We ran LDA on 3L WS2 (AbA/BcB/AbA) (stacking read from the bottom up, capitals denote anions, electrostatically doped in a symmetric double-gate geometry, carrier temperature 300 K, ions clamped) (remark: not checked against measurements) and found that its proportion of carriers residing in layer 1 from the bottom for a total sheet hole density of 0.3×10¹³ cm⁻² is 0.20, its proportion of carriers residing in layer 2 from the bottom for a total sheet hole density of 0.3×10¹³ cm⁻² is 0.60, its proportion of carriers residing in layer 3 from the bottom for a total sheet hole density of 0.3×10¹³ cm⁻² is 0.20, its n_1/n_tot (layers numbered from the bottom) at electron doping n_tot = 0.3×10¹³ cm⁻² is 0.31, its n_2/n_tot (layers numbered from the bottom) at electron doping n_tot = 0.3×10¹³ cm⁻² is 0.37 and its n_3/n_tot (layers numbered from the bottom) at electron doping n_tot = 0.3×10¹³ cm⁻² is 0.31.

When a 3-layer stack of BN in Ab Bc Ab stacking (stacking read from the bottom up, capitals denote anions, electrostatically doped in a symmetric double-gate geometry, carrier temperature 300 K, ions clamped) is calculated with r2SCAN+rVV10 (remark: not checked against measurements), the proportion of carriers residing in layer 1 from the bottom for a total sheet hole density of 0.3×10¹³ cm⁻² is 0.46, the proportion of carriers residing in layer 2 from the bottom for a total sheet hole density of 0.3×10¹³ cm⁻² is 0.09 and the proportion of carriers residing in layer 3 from the bottom for a total sheet hole density of 0.3×10¹³ cm⁻² is 0.46.

We ran LDA on a 3-layer stack of WSe2 in AbA BcB CaC stacking (sites lettered from the bottom, anions in capitals, doped by two symmetric gates, carriers at 300 K, atoms held fixed) (remark: not checked against measurements) and found that its proportion of carriers residing in layer 1 from the bottom for a total sheet hole density of 0.3×10¹³ cm⁻² is 0.14, its proportion of carriers residing in layer 2 from the bottom for a total sheet hole density of 0.3×10¹³ cm⁻² is 0.57, its proportion of carriers residing in layer 3 from the bottom for a total sheet hole density of 0.3×10¹³ cm⁻² is 0.29, its n_1/n_tot (layers numbered from the bottom) at electron doping n_tot = 0.3×10¹³ cm⁻² is 0.39, its n_2/n_tot (layers numbered from the bottom) at electron doping n_tot = 0.3×10¹³ cm⁻² is 0.44 and its n_3/n_tot (layers numbered from the bottom) at electron doping n_tot = 0.3×10¹³ cm⁻² is 0.17.

When a 3-layer stack of InSe in AbbA BccB AbbA stacking (stacking read from the bottom up, capitals denote anions, electrostatically doped in a symmetric double-gate geometry, carrier temperature 300 K, ions clamped) is calculated with LDA (remark: not checked against measurements), the proportion of carriers residing in layer 1 from the bottom for a total sheet hole density of 0.3×10¹³ cm⁻² is 0.26, the proportion of carriers residing in layer 2 from the bottom for a total sheet hole density of 0.3×10¹³ cm⁻² is 0.48, the proportion of carriers residing in layer 3 from the bottom for a total sheet hole density of 0.3×10¹³ cm⁻² is 0.26, the n_1/n_tot (layers numbered from the bottom) at electron doping n_tot = 0.3×10¹³ cm⁻² is 0.32, the n_2/n_tot (layers numbered from the bottom) at electron doping n_tot = 0.3×10¹³ cm⁻² is 0.37 and the n_3/n_tot (layers numbered from the bottom) at electron doping n_tot = 0.3×10¹³ cm⁻² is 0.32.